Calculated properties

compound & space group & method & result \\
\hline
SrAgScF$_{6}$ & P$\bar{3}$1c, #163 & r²SCAN & average partial charge on silver by Bader partitioning 0.78 e; average partial charge on strontium by Bader partitioning 1.75 e; average partial charge on scandium by Bader partitioning 2.25 e; average partial charge on fluorine by Bader partitioning -0.80 e \\
ilmenite AgBiO$_{3}$ & - & r²SCAN & average partial charge on silver by Bader partitioning 0.78 e; average partial charge on bismuth by Bader partitioning 2.48 e; average partial charge on oxygen by Bader partitioning -1.08 e \\